First-principles data

Q: What does HSE06 give for SrCaAu2Ga2 [P-3m1] (-1.5% uniaxial strain along [1-100])?
A: The lowest optical phonon at the zone centre (negative if imaginary) is 57.21 cm⁻¹.

Q: What does PBEsol give for ordered Cd0.125Mg0.875O [P3m1]?
A: The static permittivity is 7.